Computed values

r²SCAN predicts that C5CrSi3Ti (P3m1, trigonal) (+0.5% biaxial strain in the (0001) plane) has a strain normal to the (0001) plane of -0.254 %.